- amorphous Hf73Y19Ti8 oxide: DFT-r2SCAN (remark: a learned potential made the glass) static dielectric constant 20.1
- non-crystalline Se49Ge28Si23: DFT-r2SCAN (remark: a learned potential made the glass) static dielectric constant 10.8
- non-crystalline ZrO2-BaO-Nb2O5 (27.3 mol% BaO and 9.3 mol% Nb2O5, balance ZrO2): DFT-r2SCAN (remark: a learned potential made the glass) static dielectric constant 18.6
- non-crystalline As46Se34Ge20: DFT-r2SCAN (remark: a learned potential made the glass) static dielectric constant 13.0